Calculated properties

Crystal; Space group; Method; Remark; Highest Γ-point phonon frequency [cm^-1]
TaPtCu; P-6m2; PBEsol; without LO-TO splitting; 254